At the r2SCAN+rVV10//rev-vdW-DF2 level, the reaction H2* + F* → HF* + H* on Ru(0001) precovered with 11.8 F per nm² (lateral cell area: 1.02 nm²) (remark: the same calculation in rev-vdW-DF2 missed its lab check on clean surfaces' barriers; it binds differently on the clean surface) shows an energy of the transition state less that on the clean surface, both relative to the gas of 1.61 eV.